Simulation summary

We ran HSE06 with r2SCAN's spin-orbit shift on the In2Se3-oct/HfNBr vdW heterojunction and found that its computed Eg(HfNBr) is 2.97 eV and its computed Eg(In₂Se₃-oct) is 1.50 eV.
When WSSe on PtSe2 is calculated with HSE06 with r2SCAN's spin-orbit shift, the computed Eg(PtSe₂) is 1.74 eV and the computed Eg(WSSe) is 1.90 eV.
When the CdI₂/HfSSe vdW heterojunction is calculated with HSE06 with r2SCAN's spin-orbit shift, the computed Eg(HfSSe) is 1.41 eV and the computed Eg(CdI₂) is 3.12 eV.
When MoTeS on WTe2 is calculated with HSE06 with r2SCAN's spin-orbit shift (remark: unreliable, as it has next to no gap), the computed Eg(WTe₂) is 1.14 eV and the computed Eg(MoTeS) is 1.49 eV.
When the WSe₂/WSi₂N₄ vdW heterojunction is calculated with HSE06 with r2SCAN's spin-orbit shift, the computed Eg(WSi₂N₄) is 2.73 eV and the computed Eg(WSe₂) is 1.72 eV.
We ran HSE06 with r2SCAN's spin-orbit shift on the WTeS/MoSeS vdW heterojunction and found that its computed Eg(MoSeS) is 1.94 eV and its computed Eg(WTeS) is 1.65 eV.
We ran HSE06 with r2SCAN's spin-orbit shift on the TiNBr/GeS vdW heterojunction (remark: unreliable, as it has next to no gap) and found that its computed Eg(GeS) is 2.38 eV and its computed Eg(TiNBr) is 1.60 eV.
We ran HSE06 with r2SCAN's spin-orbit shift on the WS₂/PtTe₂ vdW heterojunction and found that its computed Eg(PtTe₂) is 0.646 eV and its computed Eg(WS₂) is 2.04 eV.
We ran HSE06 with r2SCAN's spin-orbit shift on the InSe/In2Se3-tet vdW heterojunction and found that its computed Eg(In₂Se₃-tet) is 1.50 eV and its computed Eg(InSe) is 2.39 eV.
We ran HSE06 with r2SCAN's spin-orbit shift on the PtSSe/HfS₂ vdW heterojunction and found that its computed Eg(HfS₂) is 2.01 eV and its computed Eg(PtSSe) is 2.11 eV.
We ran HSE06 with r2SCAN's spin-orbit shift on the MoO₃/SnS₂ vdW heterojunction and found that its computed Eg(SnS₂) is 2.46 eV and its computed Eg(MoO₃) is 3.04 eV.
When the PtSeS/WSSe vdW heterojunction is calculated with HSE06 with r2SCAN's spin-orbit shift, the computed Eg(WSSe) is 1.90 eV and the computed Eg(PtSeS) is 2.11 eV.
We ran HSE06 with r2SCAN's spin-orbit shift on the PdSe₂/MoS₂ vdW heterojunction and found that its computed Eg(MoS₂) is 2.07 eV and its computed Eg(PdSe₂) is 2.25 eV.
When SiH on BiOI is calculated with HSE06 with r2SCAN's spin-orbit shift, the computed Eg(BiOI) is 2.01 eV and the computed Eg(SiH) is 2.91 eV.
When the In2Se3-oct/BiTeBr vdW heterojunction is calculated with HSE06 with r2SCAN's spin-orbit shift, the computed Eg(BiTeBr) is 1.41 eV and the computed Eg(In₂Se₃-oct) is 1.50 eV.
When ZrSSe on WS2 is calculated with HSE06 with r2SCAN's spin-orbit shift, the computed Eg(WS₂) is 2.04 eV and the computed Eg(ZrSSe) is 1.38 eV.